Y2PdAg (P4/mmm), neutral yttrium-site vacancy, 32-atom cell, μi = μi(pure element) | WC (remark: doubtful: it includes the strain energy of another functional's geometry) | formation energy: 2.1 eV